gaseous [LaBr3]2; PBE0-D3(BJ); shortest La-Br bond length (center to ligand) 2.715 Å; longest lanthanum-bromine distance from centre to ligand 3.240 Å; q(La) of the central atom, IAO 1.00 e; QTAIM atomic charge q(La) at the central atom 2.02 e; central atom–central atom distance 3.934 Å